Simulation summary

At the vdW-DF-cx level, the Sc5InN6 (0 1 0) surface in Cmmm (20.5 Å film) shows an electron affinity of 3.48 eV. According to PBEsol, the CdSe (11-20) surface in P63/mmc (6.1 Å film) has an electron affinity of 5.18 eV. In experiments on CdSe (P63mc), the electron affinity is 4.95 eV (approximate value). At the HSE06 level, a 2D form of SnSb2Te4 in R-3m (1 layer) shows an electron affinity of 4.20 eV. According to vdW-DF-cx, a 2D form of Sn3PtSe8 in C2/m (1 layer) has an electron affinity of 4.98 eV.